compound, system, theory, remark, log10 of the forward rate constant from the adsorbed state (s⁻¹) at 250 °C
clean Ru(0001), "reaction Ru(tmm)(CO)3 → C7H5O3Ru* + H* (by C-H scission; Ru(tmm)(CO)3 = tricarbonyl(trimethylenemethane)ruthenium) at a full inhibitor layer of hexanethiol (bound by HexSH → C6H13S* + ½ H2; 5.7 per nm²), 1.57 nm² slab cell, gas phase at 10 Pa", transition-state theory on rev-vdW-DF2//r2SCAN+rVV10, "not checked against measurements; from a constrained structure, not a true saddle; the inhibitors move aside, over an unknown barrier; with estimated vibrations", -26.8
amorphous Si3N4 with 4.3 NH2 and 4.3 NH per 100 Å² of surface, "reaction WCl5 → WCl5* (in which the surface's Si-N bond parts), 1.16 nm² slab cell, gas phase at 10 Pa", transition-state theory on HSE06-D3(BJ)//r2SCAN+rVV10, r2SCAN+rVV10 missed its lab check on sticking probabilities; includes a surface proton's move; its edge-sharing tetrahedra may be unusually reactive; one patch of a glass that a learned potential made; the slab has a lower form; with estimated vibrations, 0.9
amorphous HfO2 surface with an OH density of 6.7 nm⁻², "reaction O-H* + HfI4 → O-HfI3* + HI at a full inhibitor layer of butanethiol (bound by BuSH + OH* → C4H9S* + H2O; 3.3 per nm²), 1.19 nm² slab cell, gas phase at 10 Pa", transition-state theory on rev-vdW-DF2//r2SCAN+rVV10, not checked against measurements; one patch of a glass that a learned potential made; with estimated vibrations, -0.2
amorphous SiO2 with 4.1 OH per nm², "reaction O-[C5H13O2Si]* + Hf(MeCp)2Me(OMe) → O-Hf(MeCp)2(OMe)* + [C5H13O2Si]Me (Hf(MeCp)2Me(OMe) = methoxo(methyl)bis(methylcyclopentadienyl)hafnium) at a full inhibitor layer of trimethoxy(propyl)silane (bound by Si(nPr)(OMe)3 + H* → SiC5H13O2* + CH4O; 2.8 per nm²), less one molecule per cell,, 1.45 nm² cell, gas at 10 Pa", transition-state theory on optB88-vdW//r2SCAN+rVV10, not checked against measurements; a spectator ligand has slipped on or left its metal; an unconfirmed saddle; one patch of a glass that a learned potential made; the slab has a lower form; with estimated vibrations, -11.0
amorphous Al2O3 surface with an OH density of 7.2 nm⁻², "reaction Mo(CO)6 → Mo(CO)5* + CO at a full inhibitor layer of acetylacetone (enol) (bound by Hacac + OH* → C5H7O2* + H2O; 3.6 per nm²), 1.11 nm² slab cell, gas phase at 10 Pa", transition-state theory on HSE06-D3(BJ)//r2SCAN+rVV10, "not checked against measurements; a surface atom is drawn up, over an unknown barrier; an unconfirmed saddle; one patch of a glass that a learned potential made; the slab has a lower form; with estimated vibrations", -7.0
clean W(110), "reaction [C5H7O2]* + Mo(NMe2)4 → NMe2* + [C5H7O2]Mo(NMe2)3* (Mo(NMe2)4 = tetrakis(dimethylamido)molybdenum) at a full inhibitor layer of acetylacetone (enol) (bound by Hacac → C5H7O2* + ½ H2; 2.7 per nm²), less one molecule per cell,, 1.48 nm² slab cell, gas phase at 10 Pa", transition-state theory on optB88-vdW//r2SCAN+rVV10, "not checked against measurements; from a constrained structure, not a true saddle; its electronic state is in doubt; with estimated vibrations", -17.3